We ran r2SCAN+rVV10 on a Si atom (in C3H9Si; bonded to 3 C, and to O of the surface) of reacted SiMe3F (split into C3H9Si (on O) and F (on Hf)) on hydroxylated m-HfO2(-111) with terminal and bridging OH coverages of 2.3 and 2.3 nm⁻² (at a coverage of 0.76/nm²) (remark: other products may be lower) and found that its shortest Si–C bond length is 1.85 Å, its d_max(Si–C) is 1.86 Å, its distance from adsorbate Si to the bonded surface O atom is 1.69 Å and its height along the surface normal, measured from the adsorbate-free slab's topmost heavy atom is 1.6 Å.